We ran GGA-PBEsol on a B11 TiCu(001) slab (film 11.8 angstroms in thickness) (remark: doubtful: it includes the strain energy of another functional's geometry) and found that its E_surf is 2.73 J m⁻². When PbSbAsO6 (P312) is calculated with GGA-PBEsol, the CBM effective mass is 0.36 m₀. We ran PBEsol+D3(BJ) on TeSe (C2) (remark: doubtful: it relaxed to a cell whose proportions differ from the given one's by over 8%) and found that its enthalpy of formation is -0.02 eV/atom. We ran r²SCAN on RuNiSi4 (P4/mmm) and found that its density of states within about 0.2 eV of the Fermi energy is 0.345 states/eV per atom. We ran GGA-PBE on a FeGa3(001) slab (P4_2/mnm) (film 9.8 angstroms in thickness) (remark: doubtful) and found that its electron work function is 4.47 eV. When Sc2SeTe2 (P-6m2) is calculated with GGA-PBE, the elastic modulus C44 is 13.73 GPa, the Voigt-Reuss-Hill Poisson ratio ν_VRH is 0.347, the longitudinal sound speed in the polycrystalline material is 3.965 km/s, the shear sound speed (polycrystalline) is 1.918 km/s and the Debye characteristic temperature from elastic data is 203.9 K. When an ultrathin sheet of ordered MoS1.5Se0.5 (P2_1/m) (1L) is calculated with optB88-vdW (remark: doubtful), the ionization potential is 6.18 eV. When the neutral hydrogen interstitial (H_i) in InAl2Sb3 (I-4m2) (30-site supercell, all Δμ = 0 relative to the elemental phases) is calculated with TPSS (remark: doubtful: it includes the strain energy of another functional's geometry), the E_f is 1.47 eV. We ran RPBE on a ThCr2Si2-type LaPd2As2(100) slab (film 12.7 angstroms in thickness) and found that its density of states within about 0.2 eV of the Fermi energy is 0.380 states/eV per atom. When Ni3IrSi4 (Pm) is calculated with GGA-PBE, the density of states within about 0.4 eV of the Fermi energy is 0.284 states/eV per atom. We ran r²SCAN on cadmium substituting for indium (CdIn) in a sheet of InSe (1 out of 16) and found that its unit-cell edge length a is 4.082 Å, its length of lattice vector b is 11.06 Å, its out-of-plane distance between the outermost atoms is 3.416 Å, its average distance from the dopant site to its 4 nearest neighbors is 2.726 Å and its per-atom area change ΔA/A_0 is -0.016 %. When a (110)-oriented film of AlSb (ca. 13 Å thick, outermost antimony exchanged for nitrogen) is calculated with HSE06 (remark: doubtful: the step to a band edge, which was taken from another method's bands, may not hold here), the calculated band gap E_g is 0.00 eV.